Q: What does HSE06 hybrid DFT give for a Fe–O defect pair (FeGa–ON) in hexagonal GaN (charge-state-specific ground-state geometry) (remark: not checked against measurements)?
A: The lowest principal value of the elastic dipole tensor for q = +1, EF = E_VBM (positive = expansive) is -0.6 eV, the elastic dipole P_mid (intermediate eigenvalue, positive for outward expansion of the crystal), charge +1, EF = VBM is 2.8 eV and the largest principal elastic dipole component, q = +1, Fermi level referenced to and set at the VBM (positive sign for lattice dilation) is 3.8 eV.

Task: estimate the RPBE//rev-vdW-DF2 result for the reaction Ru(EtCp)2(g) + Al(CH3)3(g) → RuAl(s) + 14/3 CH3CCH(g) + 11/12 C2H4(g) + 7/6 CH4(g) (remark: this method missed its lab check, putting depositions too far uphill).
Answer: ΔE_elec of reaction 6.04 eV, reaction Gibbs energy at 200 °C with all gaseous species at partial pressures of 1 bar 1.88 eV, reaction Gibbs energy at 300 °C with all gaseous species at partial pressures of 1 bar 1.09 eV and reaction Gibbs energy at 400 °C with all gaseous species at partial pressures of 1 bar 0.31 eV

Task: estimate the result of a mean-field microkinetic model on r2SCAN+rVV10//rev-vdW-DF2 (worse than guessing on published processes) for thermal ALD of CoSi2 on Si-terminated CoSi2(111) using Co2(CO)8, SiHCl3 and H2 in sequence (doses: 10 Pa for 2 s then 100 Pa for 10 s then 100 Pa for 10 s, with 5 s purges) (remark: this model missed its lab check; growth from the precursor alone may be false; the model has no sink for the precursor's carbon, so any that stays limits growth; unlimited, CVD-like growth from an endless supply of gas, off the film's composition, with solid C favoured).
Answer: net Co GPC at 200 °C 0.17 atoms/nm², net Co GPC at 300 °C 46 atoms/nm², net Si GPC at 300 °C 0.68 atoms/nm², net Co GPC at 400 °C 2600 atoms/nm² and net Si GPC at 400 °C 2.7 atoms/nm²

Q: What does r2SCAN meta-GGA give for an additional Fe atom in organosilicate glass (SiCOH) with a 25% fraction of CH2 bridging groups (charge state q = 0, arithmetic mean over cells) (remark: not checked against measurements; the glass is a bond-switching model; a lower path may be missing)?
A: The diffusion barrier for 10 Å of travel starting at the global-minimum site is 2.21 eV.

Task: estimate the rev-vdW-DF2 result for the F penetration TS at ScSi(010) (Sc-terminated) (axes c < a < b, the most weakly bound atom of an adsorbed layer of 10.3 F atoms/nm² (6 per cell), with the others left on the surface, between its most stable site up to 2.15 Å deep and that 2.15 to 4.3 Å deep) (remark: a whole plane shifted sideways, so it may depend on the slab's size; the saddle leads to a state with a displaced host atom; the saddle leads to a state with another adatom moved).
Answer: maximum displacement of a substrate atom due to all F atoms in the supercell 1.96 angstrom and lattice distortion energy of the host per cell, induced by all F atoms together 6.82 eV

Task: estimate the HSE06+D3(BJ) result for a threefold-coordinated O with a dangling bond (bonded to three Hf) near the a-HfO2/monolayer-MoS2 interface (1.4 Å into the amorphous HfO2 from interface 2, total charge 0, reaction: O-H + H′2 → O-H′ + HH′) (remark: one path at one site in one model; more than one step, with one saddle converged; not checked against measurements).
Answer: Ea,fwd 1.00 eV and energy of the transition state relative to the final state 1.00 eV

Task: estimate the r2SCAN+rVV10 result for a 2-atom Ir cluster on bare monoclinic WO3(001) (lowest heaped or upright form).
Answer: min. d(Ir–Ir), intracluster 2.28 angstrom, shortest bond length to surface O 1.87 angstrom, net Bader charge of the cluster 1.14 e, sum of the Hirshfeld spin moments of the cluster atoms 1.8 μ_B and adhesion energy relative to the free cluster frozen in its supported geometry (positive = bound) 3.81 eV

Q: What does r2SCAN on HSE06 geometries give for the Ta interstitial (Ta_{i}) in alpha-Al2O3 (R-3c) (charge +2, spin 1/2, about Ci symmetry, nucleus: Al with 6 O at 1.77 to 2.22 Å, 2.33 Å from the atom with the most spin, mean of 2 alike) (remark: this charge is never the stable one)?
A: The e²qQ/h of ²⁷Al is -11.3 MHz and the Voronoi atomic spin population ρ is 0.005 electrons.